m-zirconium oxide, Cu incorporated on the Zr sublattice, charge -2, spin 1/2, about C1 symmetry, nucleus: Zr with 7 O at 2.01 to 2.31 Å, 3.6 Å from the atom with the most spin
functional: DFT-HSE06
remark: hardly checked against measurements for such a metal; the isotropic part is numerically unsure by about 3 MHz; the isotropic part lacks core polarization
isotropic ⁹¹Zr HFCC: -5.43 MHz

ordered Hf0.5Zr0.5O2 in Pc, F incorporated on the O sublattice adjacent to a vacancy on the O sublattice, polar orthorhombic phase, Hf and Zr in alternate (001) planes, charge 0, spin 1/2, on the O site with 2 Hf and 1 Zr at a mean 2.11 Å and the O site with 2 Hf and 2 Zr at a mean 2.19 Å, about C1 symmetry, nucleus: Zr with 7 O at 2.03 to 2.30 Å, 3.56 Å from the atom with the most spin
functional: DFT-HSE06
remark: hardly checked against measurements for such a metal; much of the isotropic part may be the PAW potential's error; the isotropic part is numerically unsure by about 3 MHz; the orbital term is left out, and may be large; the isotropic part lacks core polarization
isotropic ⁹¹Zr HFCC: -7.69 MHz